First-principles data

crystal  space group  system  functional  remark  substitution energy [eV]
ordered W0.5Mo0.5S1.5Se0.5  P3m1, trigonal  Cr substituting for W, 1-in-4 replacement  PBE  doubtful: it includes the strain energy of another functional's geometry  0.73
ordered SnSSe0.5Te0.5  P3m1, trigonal  Bi substituting for Te, (0001) biaxial strain ε_∥ = +1% (ordered-cell indexing), 1 of 4 sublattice sites  PBE+D3(BJ)  -  0.27
Pt3PdSi4  Pm  Co substituting for Pd, 1 in 4  PBE  -  -0.08
GeSi5N8  Pm  Al substituting for Si (site 4 of 5), 1 in 10  LDA  doubtful: it includes the strain energy of another functional's geometry  1.54
CdS (cadmium sulfide)  I4/mmm, tetragonal  In substituting for Cd, +3% biaxial strain in the (001) plane, 1/16 doping  SCAN  doubtful: it includes the strain energy of another functional's geometry  -0.01
In2AlSb3  P3m1  Mg substituting for In (site 4 of 4), 1 in 12  PBE  doubtful: it includes the strain energy of another functional's geometry  -0.10
rutile GeO2  P42/mnm  P substituting for O, 1 in 16  LDA  doubtful: it includes the strain energy of another functional's geometry  7.55
In2TlNaC2  P-6m2, hexagonal  Cd substituting for Tl, 1-in-4 replacement  r2SCAN  -  0.58
Al2Th3  P4/mbm, tetragonal  Y substituting for Th (14-fold site), 1-in-18 replacement  r2SCAN  doubtful: the cells may differ in a second way, such as a distortion that only some of them made, so their differences needn't come from the stated change  -0.30
fluorite-type CoSi2  Fm-3m  Au substituting for Co, 1 in 8  rSCAN  doubtful: it includes the strain energy of another functional's geometry  1.97
AlB2-type yttrium diboride  -  C substituting for B, 1-in-16 replacement  PBEsol  doubtful  0.47
rutile-type silica  -  F substituting for O, 1-in-16 replacement  PBE+D3(BJ)  doubtful: it includes the strain energy of another functional's geometry  4.47
MoTaN  P4/nmm, tetragonal  P substituting for N, 1-in-8 replacement  PBE  -  3.20
Al2CoRh  P4/mmm, tetragonal  Ni substituting for Rh, 1-in-8 replacement  MACE-MPA-0 (machine-learned potential)  -  0.89
La2O3 (lanthanum oxide)  C2/m, monoclinic  N substituting for O (4-fold site), -2.4% biaxial strain in the (10-10) plane, 1/24 doping  WC  doubtful: it includes the strain energy of another functional's geometry  5.43
Pb3S2Se  P-1, triclinic  As substituting for S (site 3 of 3), 1-in-12 replacement  SevenNet-0 (machine-learned potential)  -  1.17